DFT results

Q: What does r2SCAN give for As2Cu2LiLu [P-3m1, no. 164]?
A: The ρλ along the worst axis is 134 ×10⁻¹⁶ Ω m².

Task: estimate the r2SCAN result for PdPt2Sn4 [C2/m, no. 12].
Answer: ρλ along the worst axis 22.3 ×10⁻¹⁶ Ω m²

Q: What does r2SCAN give for AlLa15Mg4 [P4/mmm, no. 123]?
A: The ρλ along the worst axis is 29.1 ×10⁻¹⁶ Ω m².

Q: What does r2SCAN+rVV10 give for AsSc5Te5 [C2/m, no. 12]?
A: The ρλ along the worst axis is 33.2 ×10⁻¹⁶ Ω m².

Task: estimate the r2SCAN result for Hf3In4 [P4/mbm].
Answer: ρλ along the worst axis 30.0 ×10⁻¹⁶ Ω m²

Q: What does r2SCAN give for C3Ge3Ti4V2 [C2/c, no. 15]?
A: The ρλ along the worst axis is 25.6 ×10⁻¹⁶ Ω m².

Q: What does r2SCAN give for In2Pt9Sn [P4/mmm, no. 123]?
A: The ρλ along the worst axis is 17.3 ×10⁻¹⁶ Ω m².

Task: estimate the r2SCAN result for La2Ag5Zn5 [Pmmm].
Answer: ρλ along the worst axis 15.9 ×10⁻¹⁶ Ω m²

Task: estimate the r2SCAN result for Ge2La2Mn2N [C2/m, no. 12].
Answer: ρλ along the worst axis 179 ×10⁻¹⁶ Ω m²

Q: What does r2SCAN+rVV10 give for BaPtSr [P3m1, no. 156]?
A: The ρλ along the worst axis is 44.4 ×10⁻¹⁶ Ω m².

Task: estimate the r2SCAN result for Ba5BiGa5 [P-6m2, no. 187].
Answer: ρλ along the worst axis 108 ×10⁻¹⁶ Ω m²

Q: What does r2SCAN give for B8ScV3 [P6/mmm, no. 191]?
A: The ρλ along the worst axis is 21.2 ×10⁻¹⁶ Ω m².

Task: estimate the r2SCAN result for CaCoNiAs2 [I-4m2].
Answer: ρλ along the worst axis 18.8 ×10⁻¹⁶ Ω m² and current spin polarization 44 %

Task: estimate the r2SCAN result for La2AgGa2 [C2/m].
Answer: ρλ along the worst axis 39.7 ×10⁻¹⁶ Ω m²

Task: estimate the r2SCAN result for BaPt2Sn2 [P21/m, no. 11].
Answer: ρλ along the worst axis 41.5 ×10⁻¹⁶ Ω m²

Task: estimate the r2SCAN result for CuAu4Zn3 [I4/mmm].
Answer: ρλ along the worst axis 8.56 ×10⁻¹⁶ Ω m²

Q: What does r2SCAN+rVV10 give for AuLa5S4 [C2/m, no. 12]?
A: The ρλ along the worst axis is 37.2 ×10⁻¹⁶ Ω m².

Task: estimate the r2SCAN+rVV10 result for IrTe4Ti [P2/m, no. 10].
Answer: ρλ along the worst axis 92.7 ×10⁻¹⁶ Ω m²

Q: What does r2SCAN give for BaCaPt2 [P-6m2]?
A: The ρλ along the worst axis is 56.6 ×10⁻¹⁶ Ω m².

Q: What does r2SCAN give for Ta8Pt [Fmmm]?
A: The ρλ along the worst axis is 13.1 ×10⁻¹⁶ Ω m².

Task: estimate the r2SCAN result for Ga2LaRh2Sc [P-3m1, no. 164].
Answer: ρλ along the worst axis 23.8 ×10⁻¹⁶ Ω m²

Task: estimate the r2SCAN result for Cu3NiPd [P-1, no. 2].
Answer: ρλ along the worst axis 18.0 ×10⁻¹⁶ Ω m²

Task: estimate the r2SCAN result for GeOsTi [Ima2, no. 46].
Answer: ρλ along the worst axis 79.1 ×10⁻¹⁶ Ω m²

Q: What does r2SCAN give for PuRh2Si2 [I4/mmm, no. 139]?
A: The ρλ along the worst axis is 37.4 ×10⁻¹⁶ Ω m².

Q: What does r2SCAN give for AgGa2In [P21/m, no. 11]?
A: The ρλ along the worst axis is 12.0 ×10⁻¹⁶ Ω m².

Task: estimate the r2SCAN result for Cu6SnZn2 [C2/m, no. 12].
Answer: ρλ along the worst axis 9.84 ×10⁻¹⁶ Ω m²

Task: estimate the r2SCAN+rVV10 result for BaIr [P63/mmc, no. 194].
Answer: ρλ along the worst axis 143 ×10⁻¹⁶ Ω m² and current spin polarization 17 %

Task: estimate the r2SCAN result for FeMn3Nb2 [C2, no. 5].
Answer: ρλ along the worst axis 30.2 ×10⁻¹⁶ Ω m²

Q: What does r2SCAN give for Cu2LaMg2Sn2 [R-3m, no. 166]?
A: The ρλ along the worst axis is 32.9 ×10⁻¹⁶ Ω m².

Task: estimate the r2SCAN result for HfPd5Zn [P4/mmm, no. 123].
Answer: ρλ along the worst axis 15.3 ×10⁻¹⁶ Ω m²

Task: estimate the r2SCAN result for SrScGa2 [P4/mmm].
Answer: ρλ along the worst axis 25.7 ×10⁻¹⁶ Ω m²

Q: What does r2SCAN+rVV10 give for PdSb2Sr6 [P-62m, no. 189]?
A: The ρλ along the worst axis is 485 ×10⁻¹⁶ Ω m² and the current spin polarization is 13 %.